Computed values

With r2SCAN+rVV10, we obtain for BiGeTe3 (R-3) a volume per atom of 34 Å3/atom. With r²SCAN, we obtain for intermetallic Hf2In (I4/mcm) a formation energy from the elements of -0.1 eV atom⁻¹. With PBEsol, we obtain for silver cadmium aluminum sulfide (AgCd2AlS4) (I-42m) a ⟨γ⟩_Wulff of 0.49 J/m^2, a relative area of the most exposed facet family in the Wulff construction of 46 %, a flatness of the crystal's equilibrium form of 1, a degree of elongation of the equilibrium particle shape of 1.08, a degree of sphericity of the equilibrium crystal habit of 0.94 and a 5 nm particle formation energy of -0.607 eV atom⁻¹. Calculations on the (2-1-13) surface of BiNi2InO6 (R3) with r²SCAN yield a surface energy σ of 1.1 J/m^2. With r2SCAN+U, we obtain for magnesium tungsten fluoride (MgWF6) (R-3) a B0 of 22 GPa. Calculations on indium gallium aluminum oxide (InGa2AlO6) (P21/m) with r²SCAN yield a ρ of 5.66 g/cm3, an energy above the lowest-energy combination of other phases of 30 meV per atom and an E_coh per atom of 5.15 eV atom⁻¹. With r2SCAN+U+rVV10, we obtain for thallium iron molybdenum oxide (TlFeMo2O8) (P-3) a magnetization M of 0.0 μB/atom. Calculations on lithium barium osmium oxide (LiBa2OsO6) (Fm-3m) with r²SCAN yield a maximum local moment m_max of 0.44 μ_B, a magnetisation μ0M of 0.09 T, an abs((N_↑ − N_↓)/(N_↑ + N_↓)) at EF of 93 % and an energy of the lowest non-ferromagnetic order relative to the ferromagnetic state of 12 meV per magnetic atom. With r²SCAN, we obtain for intermetallic ZrNiGa (P-62m) a magnetization M of 0.0 μB/atom. With r2SCAN+U, we obtain for Ca3CuNi4(SO4)8 (P-1) a formation energy from the elements of -1.8 eV atom⁻¹. Calculations on a neutral Te vacancy (VTe) in lead terbium telluride (PbTb5Te4) (I4/m) with r2SCAN+rVV10 (remark: 4f moments left out) yield a net moment change per monovacancy (ΔM_vac) of 0.00 μ_B. Calculations on KZn4As2P (P4/mmm) with HSE06 yield a calculated minimum direct energy gap of 0.71 eV. With the study of adsorption in BEEF-vdW (on RPBE's structures), we obtain for a (010) slab of ordered Hf0.125Zr0.875 (Immm) a BEEF-vdW ensemble standard deviation of the CO adsorption energy of 0.35 eV. With r2SCANh, we obtain for tin tungsten oxide (Sn7WO16) (R-3) a volume per atom of 11 Å3/atom. Calculations on Al2TeS2 (I41md) with r2SCAN+rVV10 yield a ρ of 3.24 g/cm3, an energy above the lowest-energy combination of other phases of -8 meV per atom and an E_coh per atom of 4.25 eV atom⁻¹. With r²SCAN, we obtain for a neutral B vacancy in La5B4N9 (Pbcm) (B-rich) an energy of formation of 5.2 eV. With r2SCAN+U, we obtain for a neutral O vacancy (VO) in MgNiSi2O6 (C2/c) a net moment change per monovacancy (ΔM_vac) of 0.00 μ_B. Calculations on Ni3Sn-type GdAl3 with r²SCAN yield a mean formation energy of a set of vacancies of 1.80 eV. With HSEsol, we obtain for NbGe38Sb7I8 (R3) a volume per atom of 23 Å3/atom. Calculations on a (111) slab of intermetallic PdSn (Pnma) with r²SCAN yield a work function φ of 4.5 eV. With r2SCAN+rVV10, we obtain for a (101) slab of bismuth sulfide (Bi5S7) (C2/m) a surface energy σ of 0.4 J/m^2. With r2SCAN+D3, for its lowest face, we obtain for GaPSe2S2 (C2) a specific surface energy of 0.48 J/m^2 and an ionisation energy (IE) for this crystal face of 6.27 eV. Calculations on intermetallic Zr2Ni3 (Cmcm) (slab: large) with RPBE yield a RPBE ΔE_ads(*H) of -0.63 eV, a RPBE ΔE_ads(*S) of -2.64 eV and a RPBE adsorption energy difference E_ads(H) − E_ads(S) of 2.01 eV. Calculations on a (11-20) slab of intermetallic Fe2Ga3 (P-3m1) with RPBE yield a DFT-RPBE adsorption energy Ead of molecularly adsorbed N2 of -0.33 eV. Calculations on GaAsO4 (Cmmm) with r²SCAN yield a degree of elongation of the equilibrium particle shape of 1.1, a flatness of the crystal's equilibrium form of 2.35, a relative area of the most exposed facet family in the Wulff construction of 50 %, a ⟨γ⟩_Wulff of 0.966 J/m^2, a 5 nm particle formation energy of -1.530 eV atom⁻¹ and a degree of sphericity of the equilibrium crystal habit of 0.80. With r²SCAN, we obtain for a (0001) slab of intermetallic AgAu (R-3m) a surface energy σ of 0.9 J/m^2. Calculations on a (101) slab of intermetallic CaPtCd (Pnma) with r²SCAN yield a work function φ of 3.0 eV. Calculations on a (20-21) slab of intermetallic Ti2Ni3Be (P63/mmc) with r²SCAN yield a surface energy σ of 2.4 J/m^2. Calculations on titanium copper antimonide (Ti5CuSb3) (P63/mcm) with r2SCAN+rVV10 yield a volume per atom of 17 Å3/atom. With r²SCAN, we obtain for a (010) slab of scandium gallium telluride (Sc7Ga2Te2) (Imm2) (remark: on the Sc side of (010), next to Sc) a r2SCAN dissociative adsorption energy of H2 (adjacent fragments) of -2.21 eV. With r²SCAN, we obtain for intermetallic MnAl2 (Immm) a magnetization M of 0.0 μB/atom. With r²SCAN, we obtain for LiGaGe2Se6 (Cc) a calculated minimum direct energy gap of 1.80 eV. In the lab, LiGaGe2Se6 (Fdd2) shows a band gap of 2.64 eV.